r²SCAN+rVV10 predicts that the reaction O-H* + Si(nPr)(OMe)3 → O-Si(nPr)(OMe)2* + MeOH (Si(nPr)(OMe)3 = trimethoxy(propyl)silane) on Mo native oxide, modeled as a-MoO3 with 4.1 OH/nm² (1.46 nm² supercell) (remark: one patch of a glass that a learned potential made) has a dTS(H–O) of the bond formed in the reaction of 0.97 angstrom, a dTS(Si–O) of the bond formed in the reaction of 1.83 angstrom, a dTS(O–H) of the bond cleaved in the reaction of 2.19 angstrom, a dTS(Si–O) of the bond cleaved in the reaction of 2.04 angstrom, a lower limit of the transition-state imaginary frequency of 31 1/cm and a zero-point energy correction to the transition-state energy relative to the separated reactants of 0.10 eV.
r²SCAN+rVV10 predicts that the reaction CHO2* + H2O → HCOOH + OH* at a full inhibitor layer of HCOOH (bound by HCOOH → CHO2* + ½ H2; 6.7 per nm²) on pristine Cu(111) (1.48 nm² supercell) has a dTS(H–O) of the bond formed in the reaction of 1.14 angstrom, a dTS(O–H) of the bond cleaved in the reaction of 1.27 angstrom, an O-Cu interatomic distance at the TS geometry (min. of 3 bonds broken in the reaction) of 2.79 angstrom, a longest of the 3 scissile O–Cu bond lengths in the TS geometry of 3.55 angstrom, a lower limit of the transition-state imaginary frequency of 268 1/cm and a zero-point energy correction to the transition-state energy relative to the separated reactants of 0.01 eV.
r²SCAN+rVV10 gives the reaction OH* + aniline → NHPh* + H2O on amorphous Ta2O5 with 4.7 OH per nm² (1.27 nm² cell) (remark: one patch of a glass that a learned potential made; the slab has a lower form) a dTS(H–O) of the bond formed in the reaction of 1.13 angstrom, a dTS(Ta–N) of the bond formed in the reaction of 2.20 angstrom, a dTS(N–H) of the bond cleaved in the reaction of 1.40 angstrom, a dTS(Ta–O) of the bond cleaved in the reaction of 2.19 angstrom, a lower limit of the transition-state imaginary frequency of 845 1/cm and a zero-point energy correction to the transition-state energy relative to the separated reactants of -0.04 eV.
r²SCAN+rVV10 gives the reaction GeH4 → GeH3* + H* (with the H going to the surface's O) on a-HfO2 (6.7 OH/nm²) (1.19 nm² supercell) (remark: one patch of a glass that a learned potential made; other bonds change too) a dTS(H–O) of the bond formed in the reaction of 1.24 angstrom, a dTS(Ge–Hf) of the bond formed in the reaction of 3.25 angstrom, a dTS(Ge–H) of the bond cleaved in the reaction of 1.86 angstrom and a lower limit of the transition-state imaginary frequency of 866 1/cm.
r²SCAN+rVV10 predicts that the reaction EtSH → SEt* + H* (by S-H scission, opening one of the surface's Si-O bonds; EtSH = ethanethiol) on amorphous SiO2 with 4.1 OH per nm² (1.45 nm² cell) (remark: one patch of a glass that a learned potential made; the slab has a lower form) has a dTS(H–O) of the bond formed in the reaction of 1.16 angstrom, a dTS(S–Si) of the bond formed in the reaction of 2.46 angstrom, a dTS(S–H) of the bond cleaved in the reaction of 1.69 angstrom, a dTS(O–Si) of the bond cleaved in the reaction of 1.81 angstrom and a lower limit of the transition-state imaginary frequency of 702 1/cm.
r²SCAN+rVV10 gives the reaction Ru(PhEt)(Et-chd·H)* + H2 → RuH(PhEt)(Et-chd·H)* + H* (with that H on an atom that held the fragment) on Al2O3 (amorphous, 7.2 OH/nm²) with the adsorbate from O-H* + Ru(PhEt)(Et-chd) → O-Ru(PhEt)(Et-chd·H)* (1.11 nm² supercell) (remark: one patch of a glass that a learned potential made; the reference surface relaxed to a lower form; the slab has a lower form; the surface rearranged as it relaxed) a dTS(H–O) of the bond formed in the reaction of 2.14 angstrom, a dTS(Ru–H) of the bond formed in the reaction of 2.60 angstrom, an interatomic H–H distance at the TS for a bond that breaks of 0.76 angstrom and a lower limit of the transition-state imaginary frequency of 193 1/cm.
r²SCAN+rVV10 gives the reaction C5H7O2* + H* → Hacac at a full inhibitor layer of acetylacetone (enol) (bound by Hacac + OH* → C5H7O2* + H2O; 2.0 per nm²) on a-TiO2 (4.1 OH/nm²) (1.46 nm² supercell) (remark: one patch of a glass that a learned potential made) a dTS(H–O) of the bond formed in the reaction of 1.26 angstrom, a dTS(O–H) of the bond cleaved in the reaction of 1.14 angstrom, a shorter of the two scissile oxygen–titanium bond distances at the transition state of 1.92 angstrom, a longer of the two scissile O–Ti bond lengths in the TS geometry of 3.16 angstrom, a lower limit of the transition-state imaginary frequency of 153 1/cm and a ΔZPE‡ of -0.12 eV.
r²SCAN+rVV10 predicts that the reaction Ru(PhEt)(Et-chd·H)* + H2 → RuH(PhEt)(Et-chd·H)* + H* (with that H on an atom that held the fragment) on Cu2O(100) with 5.6 bridging OH per nm² (a model of copper's native oxide), carrying the product of O-H* + Ru(PhEt)(Et-chd) → O-Ru(PhEt)(Et-chd·H)* (1.43 nm² supercell) has a dTS(H–O) of the bond formed in the reaction of 1.83 angstrom, a dTS(Ru–H) of the bond formed in the reaction of 2.27 angstrom, an interatomic H–H distance at the TS for a bond that breaks of 0.78 angstrom and a lower limit of the transition-state imaginary frequency of 338 1/cm.